DFT results

Task: estimate the r2SCAN+rVV10 result for a surface O atom (bonded to H and Si; donating an H bond to O; 0.8 Å below the adsorbate-free surface's top heavy atom) beside reacted BuPO3H2 (split into C4H10O3P (on Si) and H (on O)) on dehydrated amorphous SiO2 surface exposing strained silicon atoms and bearing 1.4 free OH groups per square nanometer (adsorbed at an areal density of 0.69/nm²) (remark: one small patch, and a learned potential made the glass; the surface is metastable, as it has a lower form; other products may be lower).
Answer: bond length d(O-H) 0.98 Å, bond length d(O-Si) 1.60 Å and H-bond distance between its own H and the accepting O atom 1.77 Å